Calculated properties

1. LiHgZn2BS5 in P1, triclinic: r2SCAN+rVV10 formation energy -0.77 eV per atom
2. SbAsSeS2 in P21/c: r2SCAN+D4 formation energy -0.23 eV per atom
3. Zr19O4N17 in P3m1: DFT-PBEsol formation energy -2.11 eV per atom
4. sulvanite Cu3NbTe4 in P-43m: r2SCAN+rVV10 formation energy -0.33 eV per atom